Simulation summary

PET-MAD-S 1.6 (machine-learned potential) predicts that Al2In4PSb5 (P3m1, No. 156) (remark: without LO-TO splitting) has a highest-frequency Γ mode without LO–TO splitting of 399 1/cm.

HSE gives HfMg2OS3 (Cm, No. 8) (remark: without LO-TO splitting) a highest-frequency Γ mode without LO–TO splitting of 546 1/cm.